* Na3TaO4 (C2/m): r²SCAN magnetization M 0.00 Bohr magnetons per atom
* Cs2Rb3AgSb2 (R-3m), element: Rb: r2SCAN+rVV10, harmonic single-axis r.m.s. atomic displacement √⟨u²⟩ of Rb at T = 298 K (r2SCAN with van der Waals correction) 0.221 Å
* Sn2NbS2 (R3m): LDA density 6.23 g cm⁻³, N(EF) 0.39 per eV per atom
* RbNa2CuO2 (I4/mmm): r2SCAN+rVV10 magnetization M 0.00 Bohr magnetons per atom
* LaSbS (Imm2): r²SCAN density 6.06 g cm⁻³, atomisation energy per atom 4.96 eV atom⁻¹, N(EF) 0.037 per eV per atom
* ZrZnGe (I4/mmm): r²SCAN electron-phonon resistivity at 300 K 28.8 micro-ohm cm
* LiPdH2 (P6_3/mmc): r²SCAN formation energy from the elements -0.23 eV atom⁻¹
* MgMnB4 (Cmmm): GGA-PBE theoretical band gap 0.00 eV
* SrZn2 (Imma): GGA-PBEsol phonon-limited electrical resistivity at 300 K in the lowest-resistivity direction 36.03 micro-ohm cm, electrical resistivity anisotropy ratio (max/min) 1.26, Ziman resistivity ρe-ph at T = 77 K 8.32 micro-ohm cm, temperature coefficient of the phonon-limited resistivity at 300 K 0.34 % per K, τ_Drude(300 K) 8.5 fs, PBEsol plasma energy 3.76 eV
* NiAs-type FeN (P63/mmc): r²SCAN rms group velocity of electrons at the Fermi energy 2.68 10⁵ m/s, majority-spin plasma frequency squared minus minority-spin plasma frequency squared 0.0 eV²
* SeO2 (P42/mbc): r2SCAN+rVV10 pressure derivative of the average refractive index (dn/dP) 32.06 10⁻³ per GPa, highest photoelastic stress coefficient 24.17 per TPa, highest AO figure of merit for longitudinal acoustic waves 35.4 10⁻¹⁵ s³/kg, largest Brillouin scattering figure of merit n⁷p²/ρv 605.3 10⁻⁹ m² s/kg
* ScBeC (P4/nmm): r²SCAN volume per atom 11.3 Å³ per atom